Simulation summary

formula  symmetry  method  remark  magnetic moment [μ_B/atom]
ordered BeSe0.5S0.5  Pna2_1  r²SCAN  -  0.00
ordered W0.25Mo0.75Te2  R3m  r2SCAN+rVV10  -  0.00
CeHf7O16  P-1  r²SCAN  -  0.00
erbium monosilicide  Pnma  r²SCAN  4f moments left out  0.00